Computed values

Formula & Space group & Case & Method & Remark & Result \\
\hline
Hf3P & I-4 & - & r2SCAN & - & density of states within about 0.4 eV of the Fermi level 0.603 states/eV per atom \\
Cu4MoSO10 & Cm & - & PET-OMat-S (machine-learned potential) & - & bulk modulus 56 GPa \\
ordered Mg$_{0.5}$Hg$_{0.5}$S & - & (010) film, about 9 Å thick (on the ordered crystal's own axes) & PBEsol+U & - & ionization potential 5.8 eV \\
Sc2InGaN4 & Pmmm & C substituting for N (next to 2 Ga and 4 Sc), 1 in 16 & HSE06 & doubtful: it includes the strain energy of another functional's geometry & substitution energy 4.4 eV \\
(1 0 0) tetragonal Cu$_{8}$Sb surface & I4/mmm, tetragonal & 7.8 Å film & r2SCAN+SOC & - & density of states within about 0.2 eV of the Fermi level 0.192 states/eV per atom \\
trigonal Zr$_{4}$V$_{2}$C$_{3}$N$_{3}$ & P3m1, trigonal & $\mathrm{Mn_{V}}$ (next to 3 C and 3 N), 1 in 6 & HSE06 & doubtful & net spin moment of the cell 1.383 μB; largest spin moment on one atom 3.400 μB \\
monoclinic Ti$_{2}$NbPd$_{8}$ & C2/m, monoclinic & - & r2SCAN+rVV10 & doubtful: it includes the strain energy of another functional's geometry & formation energy -0.5 eV per atom \\
tetragonal FePt$_{2}$Ni & P4/mmm, tetragonal & $\mathrm{Cd_{Fe}}$, 1 in 8 & HSE06 & - & substitution energy 0.5 eV \\